Computed values

[LDA on r2SCAN+rVV10 geometries] a free-standing (010) film of 6 cation layers cut from polar orthorhombic (Pca21) ZrO2, polar axis c, 2×1 cell, bare, doped with 2 N for O and 1 O vacancy per 54 Å² cell, dopants in the outermost cation layer (remark: not checked against measurements): nitrogen incorporation energy with uptake of NH₃ and release of H₂O = 2.501 eV per N, change in vacuum-level offset upon doping (face nearer the dopants minus far face) = -0.97 eV